Simulation summary

When a bilayer of GaSe-type In2SeTe (Se-In-In-Te from the bottom) sliding from AbbA BaaB to AbbA CbbC stacking (sites labeled bottom to top, uppercase for anions and lowercase for cations) is calculated with optB86b-vdW (remark: not checked against measurements), the cell parameter a (kept at the isolated-layer value) is 4.169 Å, the change in the electrostatic potential rise from the vacuum below to the vacuum above is -17.9 mV and the 2D switchable OOP polarization (half the absolute change in dipole moment per area) is 0.079 pC/m.
When a bilayer of ZrSSe (Se-Zr-S from the bottom) on ZrS2 sliding from AbC AcB to AbC BaC stacking (sites lettered from the bottom, anions in capitals, strained to a common lattice) is calculated with r²SCAN+rVV10 (remark: not checked against measurements), the lattice constant a is 3.704 Å, the in-plane biaxial strain of the ZrS2 layer is 0.74 %, the biaxial strain ε of the ZrSSe layer (Se-Zr-S from the bottom) is -0.78 %, the magnitude of the vacuum-level difference across a freestanding ZrSSe layer on this lattice is 0.057 V, the change in the electrostatic potential rise from the vacuum below to the vacuum above is -96.4 mV and the 2D switchable OOP polarization (half the absolute change in dipole moment per area) is 0.427 pC/m.
When an α-In2Se3-type monolayer of In2SeTe2 (Te-In-Se-In-Te from the bottom) (polar initial geometry, 4-coordinated metal lower and 6-coordinated metal upper, then relaxed) is calculated with DFT-r2SCAN (remark: not checked against measurements), the lattice constant a is 4.292 Å, the thickness t between the top and bottom planes of atoms is 6.98 Å, the height of the middle anion above the metals' mean is 0.453 Å, the vertical 2D polarization (up is positive) is -9.68 pC/m and the electric potential of the vacuum above relative to the vacuum below is -1.093 V.
When a bilayer of WSiGeN4 (N-Si-N-W-N-Ge-N from the bottom) on WSi2N4 sliding from AbBcBbA BaAcAaB to AbBcBbA CbBaBbC stacking (stacking listed bottom to top, anions in uppercase, layers strained to a common in-plane lattice constant) is calculated with r²SCAN+rVV10 (remark: not checked against measurements), the lattice constant a is 2.919 Å, the in-plane biaxial strain of the WSi2N4 layer is 0.82 %, the biaxial strain of the WSiGeN4 (N-Si-N-W-N-Ge-N from the bottom) layer is -0.88 %, the magnitude of the vacuum-level difference across a freestanding WSiGeN4 layer on this lattice is 0.553 V, the change in the electrostatic potential rise from the vacuum below to the vacuum above is 0.5 mV and the 2D switchable OOP polarization (half the absolute change in dipole moment per area) is 0.002 pC/m.